DFT results

[PET-MAD-S 1.6 (machine-learned potential)] SnGe5Si2 (Amm2), As_Si, 1 out of 8: substitution energy = 0.15 eV
[DFT (r2SCAN)] Ta2NbAsP2 (Amm2), (010) surface, 10.0 Å film: surface energy = 2.65 J/m²
[MACE-MPA-0 (machine-learned potential)] In2Al2PAs3 (Amm2), Al_i (q = 0), 32-site supercell, all Δμ = 0 relative to the elemental phases: formation energy = 1.95 eV
[DFT (r2SCAN)] (110) Ge4C surface (C2/m), film 3.6 angstroms in thickness: density of states within about 0.2 eV of the Fermi level = 0.199 states/eV per atom
[DFT-PBEsol] Ni2CuIn2 (P-3m1), (10-10) surface, 14.3 Å film: work function = 4.42 eV
[DFT (r2SCAN)] HfBi2Sb (Cmc21): mean distance from Sb to its 3 nearest neighbours = 3.046 Å
[PET-OMAD-S (machine-learned potential)] Pt2Pd7 (P-62m): formation energy = 0.04 eV per atom
[DFT (r2SCAN)] Co2NiAg (I4/mmm), Pb substituting for Ag, 1 in 9: substitution energy = 0.28 eV
[PET-OMat-S (machine-learned potential)] MnFe2PtNi2 (P4mm) (remark: not the ground state): shear modulus (Hill average) = 72.35 GPa, Young's modulus (Hill average) = 189.9 GPa, elastic constant C11 = 274.4 GPa, elastic constant C12 = 51.05 GPa, elastic constant C13 = 162.2 GPa, elastic constant C33 = 270.3 GPa
[hybrid DFT (HSE06)] MgV2O4 (I41/amd), Hf_V, 1 out of 8: density of states within about 0.4 eV of the Fermi level = 0.064 states/eV per atom, spin polarisation near the Fermi level = 99.73 %, net spin moment of the cell = 3 μB, largest spin moment on one atom = 1.780 μB
[DFT-PBEsol] VCrPt6 (P4/mmm), Al substituting for Pt (next to 8 Pt and 4 V), 1 in 24: lattice constant a = 3.876 Å, lattice constant c = 7.695 Å, mean distance from the doped site to its 12 nearest neighbours = 2.706 Å, change in volume per atom = -0.019 %
[r2SCAN+D3(BJ)-ATM] (001) Sr2La2O5 surface (Cmce), film 10.2 angstroms in thickness: calculated band gap = 2.96 eV